First-principles data

With rev-vdW-DF2, we obtain for the reaction Ti(N(CH3)2)(NH)* → Ti(N(CH3)2)* + NH* on N/Ti-terminated TiN(100) (remark: the saddle has no imaginary mode on a rigid slab) a breaking Ti-N bond distance at the TS of 3.31 Å, a transition-state net Bader charge of the adsorbate of -0.48 e and an E_ZPE(TS) − E_ZPE(IS) of -0.04 eV.